Simulation summary

TlAgZrSeS2 (P21/m) by r2SCAN -> m_e* 2.00 m_e